Relaxed structures from a DFT study of MoOCl4 adsorbed on Mo(321) precovered with 7.2 Cl per nm²

They can include metastable forms and reference structures, such as a clean host or a free molecule. Learned potentials proposed many of the starting structures, and made any amorphous part.

A slab (Cl12Mo67O), relaxed in rev-vdW-DF2 with the first 30 atoms held:
80
Lattice="9.9571 0 0 -1.9914 11.1768 0 0 0 25" pbc="T T F"
Mo 0 0 6
Mo 7.966 1.863 6
Mo 5.974 3.726 6
Mo 3.983 5.588 6
Mo 1.991 7.451 6
Mo 0 9.314 6
Mo 2.987 0.532 6.841
Mo 0.996 2.395 6.841
Mo 8.961 4.258 6.841
Mo 6.97 6.121 6.841
Mo 4.978 7.983 6.841
Mo 2.987 9.846 6.841
Mo 5.974 1.065 7.683
Mo 3.983 2.927 7.683
Mo 1.991 4.79 7.683
Mo 0 6.653 7.683
Mo 7.966 8.516 7.683
Mo 5.974 10.379 7.683
Mo 8.961 1.597 8.525
Mo 6.97 3.46 8.525
Mo 4.978 5.322 8.525
Mo 2.987 7.185 8.525
Mo 0.996 9.048 8.525
Mo -0.996 10.911 8.525
Mo 3.983 0.266 9.366
Mo 1.991 2.129 9.366
Mo 0 3.992 9.366
Mo 7.966 5.854 9.366
Mo 5.974 7.717 9.366
Mo 3.983 9.58 9.366
Mo 6.989 0.806 10.179
Mo 5.002 2.668 10.22
Mo 3.005 4.533 10.222
Mo 1.009 6.394 10.225
Mo -0.981 8.264 10.198
Mo 6.987 10.136 10.209
Mo 6.009 5.05 11.046
Mo 0.036 1.326 11.052
Mo 8.011 3.171 11.084
Mo 4.01 6.893 11.078
Mo 2.029 8.752 11.083
Mo 0.027 10.623 11.075
Mo 7.003 7.461 11.829
Mo 4.992 9.333 11.84
Mo 3.03 1.877 11.884
Mo 1.019 3.725 11.906
Mo -0.95 5.602 11.862
Mo 2.983 11.175 11.909
Mo 6.032 2.284 12.721
Mo 8.005 9.756 12.749
Mo 7.953 0.441 12.78
Mo 4.054 4.145 12.811
Mo 2.006 5.98 12.844
Mo 0.033 7.911 12.781
Mo 1.014 1.12 13.516
Mo 8.995 2.984 13.497
Mo 6.951 4.804 13.497
Mo 4.978 6.782 13.511
Mo 2.955 8.568 13.539
Mo 0.974 10.467 13.46
Mo 7.975 7.2 14.263
Mo 5.815 8.985 14.257
Mo 4.026 1.665 14.434
Mo 1.891 3.446 14.384
Mo -0.092 5.353 14.401
Mo 3.978 10.837 14.383
O 5.147 5.021 14.473
Cl 8.959 1.031 15.023
Cl 0.963 8.645 15.045
Cl 3.072 6.649 15.124
Mo 5.638 3.367 15.431
Cl 7.903 9.386 15.41
Cl 7.982 3.711 15.617
Cl 2.211 0.358 15.658
Cl 3.438 3.231 16.315
Cl 5.679 1.071 16.413
Cl 0.824 4.241 16.411
Cl -1.083 6.592 16.399
Cl 4.701 9.373 16.368
Cl 5.957 4.226 17.67

A slab (Cl12Mo67O), relaxed in rev-vdW-DF2 with the first 30 atoms held:
80
Lattice="9.9571 0 0 -1.9914 11.1768 0 0 0 25" pbc="T T F"
Mo 0 0 6
Mo 7.966 1.863 6
Mo 5.974 3.726 6
Mo 3.983 5.588 6
Mo 1.991 7.451 6
Mo 0 9.314 6
Mo 2.987 0.532 6.841
Mo 0.996 2.395 6.841
Mo 8.961 4.258 6.841
Mo 6.97 6.121 6.841
Mo 4.978 7.983 6.841
Mo 2.987 9.846 6.841
Mo 5.974 1.065 7.683
Mo 3.983 2.927 7.683
Mo 1.991 4.79 7.683
Mo 0 6.653 7.683
Mo 7.966 8.516 7.683
Mo 5.974 10.379 7.683
Mo 8.961 1.597 8.525
Mo 6.97 3.46 8.525
Mo 4.978 5.322 8.525
Mo 2.987 7.185 8.525
Mo 0.996 9.048 8.525
Mo -0.996 10.911 8.525
Mo 3.983 0.266 9.366
Mo 1.991 2.129 9.366
Mo 0 3.992 9.366
Mo 7.966 5.854 9.366
Mo 5.974 7.717 9.366
Mo 3.983 9.58 9.366
Mo 6.999 0.801 10.199
Mo 4.987 2.668 10.208
Mo 2.998 4.524 10.227
Mo 1.012 6.381 10.217
Mo -0.982 8.26 10.201
Mo 6.989 10.121 10.199
Mo 2.032 8.749 11.043
Mo 0.033 10.604 11.023
Mo 0.029 1.316 11.056
Mo 8.002 3.188 11.076
Mo 5.995 5.059 11.052
Mo 4.032 6.888 11.077
Mo 4.982 0.005 11.856
Mo 3.009 1.852 11.9
Mo 1.012 3.715 11.916
Mo -0.972 5.593 11.866
Mo 7.012 7.461 11.868
Mo 4.992 9.325 11.908
Mo 7.943 0.488 12.749
Mo 6.012 2.322 12.685
Mo 4.018 4.149 12.849
Mo 2.062 6.034 12.808
Mo 0.086 7.961 12.757
Mo 7.999 9.788 12.789
Mo 1.038 1.032 13.391
Mo 3.003 8.655 13.42
Mo 6.902 4.75 13.531
Mo 1.051 10.359 13.473
Mo 8.973 2.863 13.614
Mo 4.981 6.731 13.674
Mo 7.838 7.3 14.234
Mo 3.987 1.515 14.329
Mo 0.032 5.323 14.26
Mo 1.812 3.405 14.433
Mo 5.768 9.041 14.39
O 5.036 4.87 14.513
Mo 4.007 11.041 14.453
Cl 2.965 6.839 15.061
Cl 0.04 7.534 15.335
Cl 7.899 9.738 15.338
Mo 5.705 3.16 15.454
Cl 0.195 1.686 15.598
Cl 8.033 3.937 15.639
Cl 1.131 10.839 15.876
Cl 6.218 7.072 16.059
Cl 3.435 2.859 16.285
Cl 1.011 4.708 16.422
Cl 4.347 9.47 16.353
Cl 6.562 1.191 16.526
Cl 5.801 4.247 17.599

A slab (Cl12Mo67O), relaxed in rev-vdW-DF2 with the first 30 atoms held:
80
Lattice="9.9571 0 0 -1.9914 11.1768 0 0 0 25" pbc="T T F"
Mo 0 0 6
Mo 7.966 1.863 6
Mo 5.974 3.726 6
Mo 3.983 5.588 6
Mo 1.991 7.451 6
Mo 0 9.314 6
Mo 2.987 0.532 6.841
Mo 0.996 2.395 6.841
Mo 8.961 4.258 6.841
Mo 6.97 6.121 6.841
Mo 4.978 7.983 6.841
Mo 2.987 9.846 6.841
Mo 5.974 1.065 7.683
Mo 3.983 2.927 7.683
Mo 1.991 4.79 7.683
Mo 0 6.653 7.683
Mo 7.966 8.516 7.683
Mo 5.974 10.379 7.683
Mo 8.961 1.597 8.525
Mo 6.97 3.46 8.525
Mo 4.978 5.322 8.525
Mo 2.987 7.185 8.525
Mo 0.996 9.048 8.525
Mo -0.996 10.911 8.525
Mo 3.983 0.266 9.366
Mo 1.991 2.129 9.366
Mo 0 3.992 9.366
Mo 7.966 5.854 9.366
Mo 5.974 7.717 9.366
Mo 3.983 9.58 9.366
Mo 6.986 0.819 10.186
Mo 4.986 2.682 10.216
Mo 2.993 4.52 10.233
Mo 1.018 6.386 10.231
Mo -0.971 8.257 10.208
Mo 6.986 10.123 10.172
Mo 5.984 5.061 11.016
Mo 0.02 10.62 11.008
Mo 0.032 1.326 11.097
Mo 8.003 3.195 11.055
Mo 4.022 6.916 11.103
Mo 2.043 8.767 11.083
Mo 5.008 0.029 11.842
Mo -0.949 5.564 11.829
Mo 2.972 1.825 11.946
Mo 7.018 7.449 11.853
Mo 5.003 9.373 11.878
Mo 1.01 3.713 11.955
Mo 7.992 0.536 12.693
Mo 5.945 2.332 12.725
Mo 3.986 4.154 12.844
Mo 2.054 6.055 12.812
Mo 0.06 7.851 12.784
Mo 7.96 9.74 12.767
Mo 6.963 4.78 13.438
Mo 0.824 10.289 13.416
Mo 0.986 1.091 13.521
Mo 4.981 6.851 13.52
Mo 3.054 8.748 13.513
Mo 8.916 2.977 13.633
Mo 7.862 7.103 14.236
Mo 0.035 5.293 14.327
Mo 4.318 11.089 14.35
Mo 3.989 1.339 14.361
Mo 6.05 9.034 14.394
O 5.217 5.114 14.457
Mo 2.051 3.368 14.565
Cl 3.059 6.911 15.083
Cl -1.071 10.329 15.052
Mo 4.528 3.571 15.441
Cl -0.006 7.522 15.448
Cl -0.141 1.879 15.617
Cl 2.165 10.102 15.572
Cl 7.979 4.372 15.702
Cl 5.997 1.752 16.148
Cl 6.758 7.569 16.341
Cl 1.227 4.733 16.407
Cl 5.522 10.366 16.356
Cl 2.912 1.964 16.529
Cl 4.637 4.747 17.452

A slab (Cl12Mo67O), relaxed in rev-vdW-DF2 with the first 30 atoms held:
80
Lattice="9.9571 0 0 -1.9914 11.1768 0 0 0 25" pbc="T T F"
Mo 0 0 6
Mo 7.966 1.863 6
Mo 5.974 3.726 6
Mo 3.983 5.588 6
Mo 1.991 7.451 6
Mo 0 9.314 6
Mo 2.987 0.532 6.841
Mo 0.996 2.395 6.841
Mo 8.961 4.258 6.841
Mo 6.97 6.121 6.841
Mo 4.978 7.983 6.841
Mo 2.987 9.846 6.841
Mo 5.974 1.065 7.683
Mo 3.983 2.927 7.683
Mo 1.991 4.79 7.683
Mo 0 6.653 7.683
Mo 7.966 8.516 7.683
Mo 5.974 10.379 7.683
Mo 8.961 1.597 8.525
Mo 6.97 3.46 8.525
Mo 4.978 5.322 8.525
Mo 2.987 7.185 8.525
Mo 0.996 9.048 8.525
Mo -0.996 10.911 8.525
Mo 3.983 0.266 9.366
Mo 1.991 2.129 9.366
Mo 0 3.992 9.366
Mo 7.966 5.854 9.366
Mo 5.974 7.717 9.366
Mo 3.983 9.58 9.366
Mo 6.98 0.816 10.177
Mo 4.993 2.672 10.234
Mo 3.003 4.523 10.221
Mo 1.006 6.391 10.227
Mo -0.976 8.243 10.182
Mo 6.983 10.125 10.207
Mo 0.03 1.329 11.041
Mo 8.012 3.18 11.101
Mo 6.016 5.052 11.051
Mo 4.018 6.896 11.058
Mo 2.019 8.749 11.063
Mo 0.034 10.622 11.057
Mo 4.985 9.348 11.792
Mo 3.013 1.875 11.918
Mo 1.027 3.699 11.895
Mo -0.941 5.595 11.924
Mo 7.003 7.446 11.874
Mo 2.977 11.165 11.919
Mo 6.005 2.319 12.742
Mo 7.981 9.778 12.659
Mo 7.943 0.454 12.766
Mo 4.082 4.2 12.823
Mo 2.051 5.997 12.782
Mo -0.021 7.93 12.804
Mo 0.967 0.988 13.525
Mo 8.992 2.971 13.508
Mo 5.045 6.826 13.455
Mo 3.033 8.529 13.506
Mo 0.965 10.413 13.466
Mo 6.982 4.848 13.552
Mo 5.911 9.019 14.275
Mo 3.956 10.888 14.294
Mo 3.92 1.623 14.431
Mo 1.92 3.481 14.369
Mo -0.024 5.31 14.401
Mo 7.974 7.282 14.412
O 5.053 5.162 14.56
Cl 8.943 0.974 15.022
Cl 1.019 8.558 15.022
Cl 2.253 5.857 15.283
Mo 5.44 3.419 15.402
Cl 2.127 0.196 15.637
Cl 7.756 3.698 15.557
Cl 4.098 9.056 16.026
Cl 7.429 8.98 16.15
Cl 5.74 1.07 16.348
Cl 3.312 3.008 16.417
Cl 0.491 3.567 16.396
Cl -0.895 6.437 16.404
Cl 5.786 4.324 17.62

A slab (Cl12Mo67O), relaxed in rev-vdW-DF2 with the first 30 atoms held:
80
Lattice="9.9571 0 0 -1.9914 11.1768 0 0 0 25" pbc="T T F"
Mo 0 0 6
Mo 7.966 1.863 6
Mo 5.974 3.726 6
Mo 3.983 5.588 6
Mo 1.991 7.451 6
Mo 0 9.314 6
Mo 2.987 0.532 6.841
Mo 0.996 2.395 6.841
Mo 8.961 4.258 6.841
Mo 6.97 6.121 6.841
Mo 4.978 7.983 6.841
Mo 2.987 9.846 6.841
Mo 5.974 1.065 7.683
Mo 3.983 2.927 7.683
Mo 1.991 4.79 7.683
Mo 0 6.653 7.683
Mo 7.966 8.516 7.683
Mo 5.974 10.379 7.683
Mo 8.961 1.597 8.525
Mo 6.97 3.46 8.525
Mo 4.978 5.322 8.525
Mo 2.987 7.185 8.525
Mo 0.996 9.048 8.525
Mo -0.996 10.911 8.525
Mo 3.983 0.266 9.366
Mo 1.991 2.129 9.366
Mo 0 3.992 9.366
Mo 7.966 5.854 9.366
Mo 5.974 7.717 9.366
Mo 3.983 9.58 9.366
Mo 6.987 0.81 10.215
Mo 5.003 2.672 10.197
Mo 3.004 4.531 10.198
Mo 1.01 6.391 10.213
Mo -0.995 8.249 10.222
Mo 6.986 10.101 10.211
Mo 0.031 1.323 11.024
Mo 2.016 8.773 11.003
Mo 0.024 10.603 11.035
Mo 8.012 3.179 11.065
Mo 6.004 5.044 11.057
Mo 4.037 6.902 11.077
Mo 4.986 0.015 11.838
Mo 3.014 1.881 11.92
Mo 1.017 3.717 11.921
Mo 8.959 5.58 11.885
Mo 4.981 9.319 11.885
Mo 6.972 7.445 11.952
Mo 8.006 0.487 12.701
Mo 4.048 4.188 12.713
Mo 1.999 6.1 12.67
Mo 6.028 2.329 12.814
Mo 0.029 7.912 12.813
Mo 7.954 9.794 12.809
Mo 1.132 10.344 13.405
Mo 0.992 1.067 13.45
Mo 7.096 4.804 13.46
Mo 3.032 8.544 13.451
Mo 9.087 2.874 13.603
Mo 4.912 6.691 13.589
Mo 4.013 11.02 14.289
Mo 3.74 1.507 14.375
Mo 0.083 5.332 14.365
Mo 7.823 7.149 14.372
Mo 5.928 9.051 14.449
Mo 2.075 3.696 14.474
Cl 4.306 4.8 15.136
Cl 5.897 2.119 15.334
Cl 0.103 7.669 15.335
Cl -1.463 10.594 15.3
Cl 3.721 7.718 15.646
Cl 7.76 5.159 15.855
Cl 1.795 10.676 15.881
Mo 1.14 1.615 15.966
O 2.839 2.436 15.983
Cl 8.855 2.34 16.051
Cl 5.259 10.572 16.293
Cl 1.2 4.809 16.499
Cl 7.003 8.1 16.456
Cl 1.046 0.841 18.169

A slab (Cl8Mo66), relaxed in rev-vdW-DF2 with the first 30 atoms held:
74
Lattice="9.9571 0 0 -1.9914 11.1768 0 0 0 25" pbc="T T F"
Mo 0 0 6
Mo 7.966 1.863 6
Mo 5.974 3.726 6
Mo 3.983 5.588 6
Mo 1.991 7.451 6
Mo 0 9.314 6
Mo 2.987 0.532 6.841
Mo 0.996 2.395 6.841
Mo 8.961 4.258 6.841
Mo 6.97 6.121 6.841
Mo 4.978 7.983 6.841
Mo 2.987 9.846 6.841
Mo 5.974 1.065 7.683
Mo 3.983 2.927 7.683
Mo 1.991 4.79 7.683
Mo 0 6.653 7.683
Mo 7.966 8.516 7.683
Mo 5.974 10.379 7.683
Mo 8.961 1.597 8.525
Mo 6.97 3.46 8.525
Mo 4.978 5.322 8.525
Mo 2.987 7.185 8.525
Mo 0.996 9.048 8.525
Mo -0.996 10.911 8.525
Mo 3.983 0.266 9.366
Mo 1.991 2.129 9.366
Mo 0 3.992 9.366
Mo 7.966 5.854 9.366
Mo 5.974 7.717 9.366
Mo 3.983 9.58 9.366
Mo 6.998 0.807 10.199
Mo 4.992 2.684 10.22
Mo 3.011 4.523 10.209
Mo 1.007 6.396 10.234
Mo -0.977 8.249 10.208
Mo 6.982 10.127 10.226
Mo 0.045 1.321 11.078
Mo 8.014 3.171 11.061
Mo 6.014 5.042 11.083
Mo 4.027 6.892 11.067
Mo 2.024 8.758 11.062
Mo 0.036 10.614 11.057
Mo 2.997 11.163 11.828
Mo 3.022 1.871 11.882
Mo 1.017 3.722 11.905
Mo -0.984 5.601 11.864
Mo 6.979 7.454 11.907
Mo 4.991 9.342 11.861
Mo 5.996 2.309 12.707
Mo 2.002 6.041 12.713
Mo 7.965 9.774 12.706
Mo 7.959 0.471 12.806
Mo 3.962 4.206 12.833
Mo -0.025 7.904 12.831
Mo 0.998 1.034 13.481
Mo 8.971 3.067 13.503
Mo 6.973 4.755 13.475
Mo 4.971 6.822 13.514
Mo 2.984 8.486 13.46
Mo 0.984 10.5 13.476
Mo 4.038 1.488 14.27
Mo 7.952 7.188 14.339
Mo 3.922 10.905 14.289
Mo 2.019 3.433 14.367
Mo -0.052 5.255 14.372
Mo 5.917 9.04 14.386
Cl 9.059 1.241 15.147
Cl 5.043 4.976 15.113
Cl 1.08 8.675 15.124
Cl 1.627 5.063 16.145
Cl 7.648 8.859 16.108
Cl 3.154 2.249 16.339
Cl 8.459 5.76 16.305
Cl 4.637 10.009 16.379
